Simulation summary

Formula  Symmetry  Functional  Adsorption energy of Cl by HSE06+D4 [eV]
ZrMo₂Al₄(110)  I4/mmm  the study of adsorption in HSE06+D4 (starting from r2SCAN's structures)  -2.157